Computed values

3C-SiC, Pt-on-Si substitution (PtSi), 3C polytype, charge -1, spin 3/2, about Td symmetry, nucleus: Pt with 4 C at 2.07 Å, part of the defect and with the most spin by PBEsol on HSE06 geometries → net spin on the atom (in its Voronoi cell) 0.585 electrons
monoclinic HfO2 in P21/c, W on Hf's site next to a vacancy of Hf, charge -3, spin 1/2, about C1 symmetry, nucleus: Hf with 7 O at 1.92 to 2.32 Å, 3.98 Å from the atom with the most spin by DD-PBE0 on HSE06 geometries → net spin on the atom (in its Voronoi cell) 0.002 electrons